- thortveitite-type cadmium pyroarsenate(110) slab, 16.4 Å slab: HSE06@PBE E_vac − E_CBM 4.99 eV
- intermetallic Mg4Ag3Au (Im-3m, no. 229), neutral antisite magnesium on the gold sublattice, 64-atom supercell, elemental reference states: PBEsol defect formation energy 1.14 eV
- Zr2Sn2SSe7 (Cm), sheet, 2 layers: PBE+D3(BJ) DOS near EF (about ±0.2 eV) 0.195 states/eV per atom
- titanium disulfide (P-3m1, no. 164), 2D sheet, 5 ML: PBE+D3(BJ) WF 5.82 eV
- Ge5SiN8 (R-3m): SevenNet-l3i5 (machine-learned potential) average volume per atom 10.0 Å³ per atom
- PtZrS2Se2 (Pm, no. 6), 2D sheet, 1-layer-thick film: LDA (remark: doubtful) E_vac − E_CBM 4.93 eV
- PbSnSSe, 2D sheet: HSE06 (remark: doubtful: it includes the strain energy of another functional's geometry) ΔE_mix vs. isostructural 2D Sn2SSe and 2D Pb2SSe -2.424 meV atom⁻¹
- Cd2PI(11-20) slab (P3m1, no. 156), 6.5 Å slab: revTPSS E_vac − E_CBM 3.61 eV
- ordered Sn0.5Si0.5O2(100) slab (P-421m, no. 113), 6.8 Å slab: HSE06@PBE E_vac − E_CBM 5.35 eV
- Ge11Si (P1), neutral Ge vacancy (site 11 of 11), 24-atom cell, Si-rich: r2SCAN (remark: doubtful: it includes the strain energy of another functional's geometry) defect formation energy 2.82 eV
- intermetallic NiZnGaBi (P3m1, no. 156): SevenNet-l3i5 (machine-learned potential) (remark: without LO-TO splitting) highest optical phonon frequency at Γ 218 1/cm
- SnGeSi2O8 (C2, no. 5): PBE ΔHf -2.10 eV/atom
- intermetallic RuIr(11-20) slab (P-6m2, no. 187), 5.4 Å slab: MACE-MPA-0 (machine-learned potential) E_surf 3.18 J/m^2
- Pd3Pt3SiGe2 (P-6, no. 174): MS2 (remark: doubtful: it includes the strain energy of another functional's geometry) ΔHf -0.58 eV/atom
- indium gallium aluminum nitride InGaAl2N4 (I-4, no. 82), (100)-oriented surface, 4.6 Å slab: r2SCAN+D3(BJ)-ATM calculated band gap 1.15 eV
- hafnium tantalum carbide Hf2TaC3 (Immm, no. 71): r2SCAN lattice parameter a 3.231 angstrom, lattice parameter b 4.566 angstrom, c 9.707 angstrom, mass per unit volume 13.31 g/cm^3, average distance from each atom to its closest neighbor 2.270 angstrom, shortest interatomic distance 2.257 angstrom